Calculated properties

HSE06 on r2SCAN geometries predicts that an O atom (bonded to 2 In and 1 Ga; 2.69 Å from the defect) at interstitial H (charge -1; as H on metal; nearest metals Zn at 1.7 Å, In at 2.2 Å, In at 2.2 Å, Ga at 2.9 Å and In at 3.3 Å) in low-density amorphous structure of InGaZnO4 at 4.75 grams per cubic centimetre (remark: such values missed their lab check; a learned potential made the glass; usually not the lowest form at this charge; includes a lasting rearrangement of the glass) has a quadrupole coupling C_Q of ¹⁷O of 5.75 MHz.